Computed values

We ran rVV10 on a (1 1 0) slab of half-Heusler ZrNiGe (#216) (film thickness 10.3 Å) (remark: doubtful: it includes the strain energy of another functional's geometry) and found that its surface energy γ is 2.2 J/m².